Computed values

Formula	System	Method	Net spin on the atom (in its Voronoi cell) [electrons]
silicon (Si)	complex formed by a C substitutional and an Au substitutional (C$_\text{Si}$–Au$_\text{Si}$), charge 0, spin 1/2, about Cs symmetry, nucleus: Au with 1 C at 2.23 Å and 3 Si at 2.47 to 2.52 Å, part of the defect, 2.52 Å from the atom with the most spin	DD-PBE0 on HSE06 geometries	0.167